DFT results

r²SCAN+rVV10 predicts that the (10-10) surface of Sc4PdNi3 (R-3m) (6.5 Å film) has an E_vac − EF of 3.43 eV.